At the r2SCAN+U+rVV10 shifted to the HSE06 gap level, trigonal (NH4)2CrF5·6H2O (P-3c1) shows a zero-frequency electronic refractive index of 1.45, an ε_∞ of 2.11, a real refractive index (589 nm) of 1.46, a zero-frequency electronic birefringence Δn(0) of 0.021, an optical birefringence at 589 nm of 0.022 and a V_d of 79.
According to r2SCAN shifted to the HSE06 gap, tetragonal EuGdV2O8 (I-4m2) has a zero-frequency electronic refractive index of 1.95, an ε_∞ of 3.81, a real refractive index (589 nm) of 1.99, a zero-frequency electronic birefringence Δn(0) of 0.141, an optical birefringence at 589 nm of 0.152 and a V_d of 32.
At the r2SCAN+rVV10 shifted to the HSE06 gap level, rhombohedral Rb2KEuCl6 (R-3m) shows a zero-frequency electronic refractive index of 1.55, an ε_∞ of 2.40, a real refractive index (589 nm) of 1.58, a zero-frequency electronic birefringence Δn(0) of 0.009, an optical birefringence at 589 nm of 0.014 and an energy at which direct absorption first reaches 1 per micrometre of 2.77 eV.
According to r2SCAN+rVV10 shifted to the HSE06 gap, monoclinic C14H12CdN8S2 (C2/c) has a zero-frequency electronic refractive index of 1.80, an ε_∞ of 3.23, a real refractive index (589 nm) of 1.84, a zero-frequency electronic birefringence Δn(0) of 0.207, an optical birefringence at 589 nm of 0.224 and a V_d of 28.
At the r2SCAN shifted to the HSE06 gap level, monoclinic La5AcN6 (C2/m) shows a zero-frequency electronic refractive index of 3.09, an ε_∞ of 9.58, a real refractive index (589 nm) of 2.64, a zero-frequency electronic birefringence Δn(0) of 0.014, an optical birefringence at 589 nm of 0.011 and an energy at which direct absorption first reaches 1 per micrometre of 0.94 eV.
At the r2SCAN+rVV10 shifted to the HSE06 gap level, monoclinic HI3O8 (P21/c) shows a zero-frequency electronic refractive index of 2.17, an ε_∞ of 4.71, a real refractive index (589 nm) of 2.25, a zero-frequency electronic birefringence Δn(0) of 0.244, an optical birefringence at 589 nm of 0.285 and a V_d of 20.
At the r2SCAN+U+rVV10 shifted to the HSE06 gap level, triclinic C12H18Dy2N2NiO20 (P-1) shows a zero-frequency electronic refractive index of 1.58, an ε_∞ of 2.49, a real refractive index (589 nm) of 1.59, a zero-frequency electronic birefringence Δn(0) of 0.163, an optical birefringence at 589 nm of 0.173 and a V_d of 54.
According to r2SCAN+rVV10 shifted to the HSE06 gap, tetragonal CaLa2Se4 (I-42d) has a zero-frequency electronic refractive index of 2.72, an ε_∞ of 7.42, a real refractive index (589 nm) of 2.97, a zero-frequency electronic birefringence Δn(0) of 0.029, an optical birefringence at 589 nm of 0.034 and an energy at which direct absorption first reaches 1 per micrometre of 2.80 eV.